Sn2TiS6, free-standing 2D crystal, +2.25% biaxial strain in its plane / TPSS / E_vac − E_VBM: 6.68 eV